Calculated properties

Compound, Symmetry, System, Theory, Remark, Result
Ba2Hf2Se3Te3, P-6m2, -, MACE-MPA-0 (machine-learned potential), -, elastic stiffness constant C11 56.45 GPa; elastic stiffness constant C12 31.38 GPa; elastic stiffness constant C13 18.36 GPa; elastic stiffness constant C33 66.70 GPa; elastic stiffness constant C44 -11.72 GPa
Ga3AsSb2, Cc, P1 site ordering, DFT-PBE, doubtful: the gap is so narrow that the bands may be crossed or inverted, theoretical band gap 0.08 eV
Nb3Ti2N5, I4/mmm, -, LAK, -, volume 10.6 Å^3/atom
KScZr2O6, Amm2, -, DFT-r2SCAN, -, E_f -3.35 eV per atom
Hf2PbSiO8, I-4m2, -, DFT-PBE, -, average electron effective mass 0.59 m₀
Cd2ZnSe2Te, Immm, -, PET-OMat-S (machine-learned potential), -, volume 23.9 Å^3/atom
MgCuZn4O6, P3m1, "+3% biaxial strain in (0001), no Poisson relaxation", MACE-MPA-0 (machine-learned potential), -, elastic strain energy 18.95 meV per atom; mean in-plane stress σ_∥ (positive = tensile) 7.662 GPa
WIr3O8, C2/m, under biaxial strain of -1.5% in the (100) plane, DFT-PBEsol, -, volume 10.7 Å^3/atom
Ga3Al3As2PSb3, P31m, "P31m configuration, 33% heteroatomic pairs", DFT-PBE, -, ρ 4.429 g/cm³; nearest-neighbor distance averaged over all atoms 2.514 angstrom; a-axis lattice constant 7.240 angstrom; unit cell dimension c 13.81 angstrom
Rb2N2O3Se2S, Pm, under biaxial strain of +0.8% in the (001) plane, DFT-PBEsol, doubtful, average electron effective mass 1.26 m₀
PbGeCSi, R3m, -, revPBE, without LO-TO splitting, maximum zone-center phonon frequency (no LO-TO splitting) 799 cm^-1
In2GaAlAs4, P-42m, -, DFT-PBE, -, volume 26.5 Å^3/atom